DFT results

amorphous InGaZnO4 of low density (5.24 g/cm³), O atom (bonded to 1 Ga and 2 Zn; 2.76 Å from the defect) at an O vacancy (charge +2; the missing O was bonded to 1 In and 3 Zn; nearest metals In at 2.2 Å, Zn at 2.3 Å, Zn at 2.4 Å, Zn at 2.5 Å and Ga at 3.6 Å) by LAK on r2SCAN geometries (remark: such values missed their lab check; a learned potential made the glass; includes a lasting rearrangement of the glass) → ¹⁷O quadrupolar coupling constant C_Q 5.70 MHz
amorphous indium-gallium oxide (3:1 In:Ga), O atom (bonded to 2 In and 1 Ga; to 3 In and 1 Ga without the defect; 2.95 Å from the defect) at an O vacancy (charge +2; the missing O was bonded to 2 In and 1 Ga; nearest metals In at 2.4 Å, In at 2.5 Å, Ga at 3.0 Å, In at 3.2 Å and Ga at 3.4 Å) by HSE06 on r2SCAN geometries (remark: such values missed their lab check; a learned potential made the glass) → ¹⁷O quadrupolar coupling constant C_Q 4.23 MHz
amorphous oxide with a metal composition of In:Ga:Zn = 4:1:1, O atom (bonded to 4 In; to 3 In without the defect; 2.64 Å from the defect) at interstitial H (charge -1; as H on metal; nearest metals In at 1.9 Å, Zn at 2.0 Å, In at 2.0 Å, Ga at 3.2 Å and In at 3.5 Å) by DFT-r2SCAN (remark: such values missed their lab check; a learned potential made the glass; usually not the lowest form at this charge) → ¹⁷O quadrupolar coupling constant C_Q 1.27 MHz, ηQ 0.68
amorphous oxide with a metal composition of In:Ga:Zn = 10:1:1, O atom (bonded to 3 In and 1 Zn at 2.02 to 2.19 Å), melt-quench model no. 4, without defects by LAK on r2SCAN geometries (remark: such values missed their lab check; a learned potential made the glass) → ¹⁷O quadrupolar coupling constant C_Q -2.33 MHz
amorphous oxide with a metal composition of In:Ga:Zn = 1:2:1, O atom (bonded to 1 In and 2 Ga at 1.85 to 2.28 Å), melt-quench model no. 3, without defects by HSE06 on r2SCAN geometries (remark: such values missed their lab check; a learned potential made the glass) → ¹⁷O quadrupolar coupling constant C_Q -3.17 MHz
amorphous oxide with a metal composition of In:Ga:Zn = 2:1:1, O atom (bonded to 2 In and 1 Zn at 1.88 to 2.19 Å), melt-quench model no. 4, without defects by HSE06 on r2SCAN geometries (remark: such values missed their lab check; a learned potential made the glass) → ¹⁷O quadrupolar coupling constant C_Q 4.95 MHz
amorphous indium-zinc oxide (1:3 In:Zn), O atom (bonded to 4 Zn; 3.59 Å from the defect) at an O vacancy holding one H (charge +1; as H on metal; the missing O was bonded to 1 In and 3 Zn; nearest metals Zn at 1.9 Å, Zn at 2.0 Å, In at 2.3 Å, Zn at 2.4 Å and Zn at 3.1 Å) by LAK on r2SCAN geometries (remark: such values missed their lab check; a learned potential made the glass) → ¹⁷O quadrupolar coupling constant C_Q -1.23 MHz
amorphous oxide with a metal composition of In:Ga:Zn = 1:4:1, O atom (bonded to 1 In and 2 Ga; 2.62 Å from the defect) at an O vacancy (charge +2; the missing O was bonded to 1 In and 2 Ga; nearest metals Ga at 2.1 Å, Ga at 2.3 Å, Ga at 2.5 Å, In at 2.9 Å and Ga at 2.9 Å) by DFT-r2SCAN (remark: such values missed their lab check; a learned potential made the glass) → ¹⁷O quadrupolar coupling constant C_Q 4.94 MHz, ηQ 0.57
amorphous oxide with a metal composition of In:Ga:Zn = 2:1:2, O atom (bonded to 3 In and 1 Zn; 2.61 Å from the defect) at interstitial H (charge -1; as H on metal; nearest metals Zn at 1.7 Å, Zn at 1.7 Å, In at 2.7 Å, In at 3.2 Å and Zn at 3.4 Å) by HSE06 on r2SCAN geometries (remark: such values missed their lab check; a learned potential made the glass; usually not the lowest form at this charge) → ¹⁷O quadrupolar coupling constant C_Q -2.36 MHz
amorphous In-Ga-Zn oxide (In:Ga:Zn = 3:1:1), O atom (bonded to 2 In and 1 Ga at 1.81 to 2.18 Å), defect-free, quenched sample 1 by LAK on r2SCAN geometries (remark: such values missed their lab check; a learned potential made the glass) → ¹⁷O quadrupolar coupling constant C_Q 3.85 MHz
amorphous oxide with a metal composition of In:Ga:Zn = 2:2:1, O atom (bonded to 2 Ga and 1 Zn at 1.84 to 1.92 Å), melt-quench model no. 1, without defects by HSE06 on r2SCAN geometries (remark: such values missed their lab check; a learned potential made the glass) → ¹⁷O quadrupolar coupling constant C_Q 5.22 MHz